DFT results

Task: estimate the ωB97X-D3(BJ) result for the post-reaction complex for the gas-phase ligand metathesis MoO2Br2 + Al(CH3)3 → MoO2(CH3)Br + Al(CH3)2Br (spin singlet).
Answer: Mo-Br bond length (bond that breaks during the reaction) 2.84 Å, Mayer bond order (MBO) of the Mo–Br bond cleaved during the reaction 0.52, Al-C bond length (bond that breaks during the reaction) 4.09 Å, Mayer bond order (MBO) of the Al–C bond cleaved during the reaction 0.00, r(Mo–C) for the bond made in the reaction 2.09 Å and bond order (Mayer) of the Mo–C bond formed on going from reactants to products 1.14

Task: estimate the ωB97X-D3(BJ) result for the gas-phase reaction MoO2Br2 + SiH3OH → MoO2(OSiH3)Br + HBr (second reactant: a molecular model of a lone silanol, in its smallest model; surface modeled: silica).
Answer: first reactant's reacting Mo–Br bond length 2.38 Å, MBO of the reacting Mo–Br bond in reactant 1 1.03, q_Hirshfeld(Mo) in the first reactant 0.83 e, H–O interatomic distance for the bond undergoing reaction in the second reactant 0.96 Å and second-reactant Mayer bond order for the H–O bond that undergoes reaction 0.94

Task: estimate the ωB97X-D3(BJ) result for the transition state of the gas-phase reaction MoO2Br2 + SiH3NHSiH3 → MoO2(N(SiH3)2)Br + HBr (singlet path; second reactant: a molecular model of an imide bridge; surface modeled: silicon nitride).
Answer: distance between the Mo and Br atoms of the bond being broken 3.12 Å, bond order (Mayer) of the Mo–Br bond undergoing cleavage 0.35, distance between the H and N atoms of the bond being broken 1.45 Å, bond order (Mayer) of the H–N bond undergoing cleavage 0.20, length of the forming Mo–N bond 2.02 Å and Mayer bond order of the developing molybdenum–nitrogen bond 0.73

Task: estimate the ωB97X-D3(BJ) result for the reactant complex (RC) for the abstraction MoBr4(g) + SiH3(g) → MoBr3(g) + SiH3Br(g) (2S + 1 = 4).
Answer: Mo-Br bond length (bond that breaks during the reaction) 2.39 Å, Mayer bond order (MBO) of the Mo–Br bond cleaved during the reaction 1.09, r(Si–Br) for the bond made in the reaction 3.08 Å and bond order (Mayer) of the Si–Br bond formed on going from reactants to products 0.11

Q: What does ωB97X-D3(BJ) give for the post-reaction complex for the gas-phase ligand metathesis MoO2Br2 + Al(C2H5)3 → MoO2(C2H5)Br + Al(C2H5)2Br (spin singlet)?
A: The Mo-Br bond length (bond that breaks during the reaction) is 2.83 Å, the Mayer bond order (MBO) of the Mo–Br bond cleaved during the reaction is 0.52, the Al-C bond length (bond that breaks during the reaction) is 4.11 Å, the Mayer bond order (MBO) of the Al–C bond cleaved during the reaction is 0.00, the r(Mo–C) for the bond made in the reaction is 2.09 Å and the bond order (Mayer) of the Mo–C bond formed on going from reactants to products is 1.09.

Q: What does ωB97X-D3(BJ) give for the transition state for MoO2Br2 + Si(OSiH3)3 → MoO2Br + SiBr(OSiH3)3 in the gas phase (doublet path; second reactant: a molecular model of an E′ centre, which is a threefold Si with an unpaired electron; surface modeled: silica)?
A: The distance between the Mo and Br atoms of the bond being broken is 2.40 Å, the bond order (Mayer) of the Mo–Br bond undergoing cleavage is 0.97, the length of the forming Si–Br bond is 2.97 Å and the Mayer bond order of the developing silicon–bromine bond is 0.20.

Q: What does ωB97X-D3(BJ) give for the reactant complex of the gas-phase reaction MoO2Br2 + SiH3NHSiH3 → MoO2(N(SiH3)2)Br + HBr (singlet; second reactant: a molecular model of an imide bridge; surface modeled: silicon nitride)?
A: The Mo-Br bond length (bond that breaks during the reaction) is 2.50 Å, the Mayer bond order (MBO) of the Mo–Br bond cleaved during the reaction is 0.91, the H-N bond length (bond that breaks during the reaction) is 1.02 Å, the Mayer bond order (MBO) of the H–N bond cleaved during the reaction is 0.89, the r(Mo–N) for the bond made in the reaction is 2.28 Å and the bond order (Mayer) of the Mo–N bond formed on going from reactants to products is 0.44.

Q: What does ωB97X-D3(BJ) give for the gas-phase reaction MoO2Br2 + cyclo[OSiH2OSiH2] → MoO2(OSiH2OSiH2Br)Br (second reactant: a molecular model of a siloxane ring of two Si; surface modeled: silica)?
A: The first reactant's reacting Mo–Br bond length is 2.38 Å, the MBO of the reacting Mo–Br bond in reactant 1 is 1.03, the q_Hirshfeld(Mo) in the first reactant is 0.83 e, the Si–O interatomic distance for the bond undergoing reaction in the second reactant is 1.68 Å, the second-reactant Mayer bond order for the Si–O bond that undergoes reaction is 1.06 and the Hirshfeld stockholder charge on the Si atom where the second reactant reacts is 0.5 e.